First-principles data

Calculations on ThCr2Si2-type BaPd₂As₂ with r2SCAN yield a magnetization M of 0.00 μ_B/atom. Calculations on ThIrZn (Pnma, orthorhombic) with r2SCAN yield a magnetization M of 0.00 μ_B/atom. Calculations on KRaAs (F-43m, cubic) with r2SCAN+rVV10 yield a magnetization M of 0.00 μ_B/atom. Calculations on KCaRu4P4 (Cmmm) with r2SCAN yield a magnetization M of 0.00 μ_B/atom. Calculations on NaSi2H (P3m1) with r2SCAN yield a magnetization M of 0.00 μ_B/atom. With r2SCAN, we obtain for Ru₂ZrSb (I4/mmm, tetragonal) (remark: the magnetic order is undecided) a magnetization M of 0.25 μ_B/atom. With r2SCAN, we obtain for Heusler Ni₂HfAl (Fm-3m, cubic) a magnetization M of 0.00 μ_B/atom. With HSE06+D3, we obtain for ScInP₂S₆ (P-3, trigonal) a magnetization M of 0.00 μ_B/atom. With PBE, we obtain for BaAgBi (P6₃/mmc, hexagonal) a magnetization M of 0.00 μ_B/atom. Calculations on PuCoGa (C2/m, monoclinic) with r2SCAN yield a magnetization M of 1.46 μ_B/atom. With r2SCAN, we obtain for ScPt₃B (P4mm, tetragonal) a magnetization M of 0.00 μ_B/atom. With r2SCAN, we obtain for CaPr₂Ni₂ (P4/mbm, tetragonal) (remark: 4f moments left out) a magnetization M of 0.00 μ_B/atom. Calculations on NaLi₄H₅ (R-3m, rhombohedral) with r2SCAN yield a magnetization M of 0.00 μ_B/atom. With r2SCAN, we obtain for zeta-Fe2N-type W₂C a magnetization M of 0.00 μ_B/atom. With r2SCAN, we obtain for K₃LaV₂O₈ (C2/m, monoclinic) a magnetization M of 0.00 μ_B/atom. With r2SCAN, we obtain for PrGaO3 (Imma) (remark: 4f moments left out) a magnetization M of 0.00 μ_B/atom. Calculations on Pt₅AgP (P4/mmm, tetragonal) with r2SCAN yield a magnetization M of 0.00 μ_B/atom. Calculations on LiSb₂AsO₈ (Cmmm, orthorhombic) with r2SCAN+rVV10 yield a magnetization M of 0.00 μ_B/atom. With LDA, we obtain for TlV6S8 (P-3) a magnetization M of 0.00 μ_B/atom. Calculations on AcPd (Cmcm) with r2SCAN+rVV10 yield a magnetization M of 0.00 μ_B/atom. Calculations on Mg2Cu3Ga (R-3m) with r2SCAN yield a magnetization M of 0.00 μ_B/atom. With r2SCAN, we obtain for ZrGa₂Ge (I4/mmm, tetragonal) a magnetization M of 0.00 μ_B/atom. Calculations on LiBaIr (P6₃/mmc, hexagonal) with PBE yield a magnetization M of 0.00 μ_B/atom. Calculations on Ca₅Pd₂Ge (Fmmm, orthorhombic) with r2SCAN yield a magnetization M of 0.00 μ_B/atom. Calculations on Li₂Pt (P6/mmm, hexagonal) with r2SCAN yield a magnetization M of 0.00 μ_B/atom. Calculations on RhTeCl (P-3m1) with r2SCAN+rVV10 yield a magnetization M of 0.00 μ_B/atom. With HSE06+D3, we obtain for ThNI (R-3m, rhombohedral) a magnetization M of 0.00 μ_B/atom. With r2SCAN+rVV10, we obtain for BaSrPt (F-43m, cubic) a magnetization M of 0.00 μ_B/atom. With r2SCAN, we obtain for YAlO₃ (Imma, orthorhombic) a magnetization M of 0.00 μ_B/atom. Calculations on hexagonal TaB₂ with r2SCAN yield a magnetization M of 0.00 μ_B/atom. Calculations on V4GaGe3 (I4/mcm) with LDA yield a magnetization M of 0.00 μ_B/atom. With r2SCAN+rVV10, we obtain for NaScTe₂ (R-3m, rhombohedral) a magnetization M of 0.00 μ_B/atom.